DFT results

GdCd4O(BO3)3 (space group Cm) by r2SCAN -> pressure coefficient of the band gap dE_g/dP 31.7 meV/GPa, calculated ∂Eg/∂(ln V) -3.95 eV, calculated rate of change of the minimum vertical gap with the natural logarithm of volume -4.66 eV, slope of ln(magnetic moment) vs. ln(volume) 0.02, bulk modulus 125 GPa